Calculated properties

rhombohedral ordered Sn0.2Si0.8C [R3m], shear strain of +1.5% between the [1-100] and [0001] directions / PET-MAD-S 1.6+D3(BJ) (machine-learned potential) / E_strained − E_unstrained: 0.918 meV atom⁻¹ / shear stress component: 1.787 GPa